Calculated properties

B1 Br2 C2 La3 (Pnma, #62) by r2SCAN → ratio of absorption cross-section to particle volume for a small sphere suspended in water at wavelengths of 400 to 700 nm 14 μm²/μm³, ratio of absorption cross-section to particle volume for a small sphere suspended in water at wavelengths of 700 to 1350 nm 15 μm²/μm³